Computed values

* SiSSe [Pc]: DFT (LDA) density 3.409 g/cm³, mean distance to the nearest neighbour 2.181 Å, lattice constant a 5.894 Å, lattice constant b 7.829 Å, lattice constant c 5.915 Å, β of the conventional cell 96.81 °; vs measured: SiSSe (phase not stated): density 2.63 g/cm³ (orthorhombic, shock-synthesised)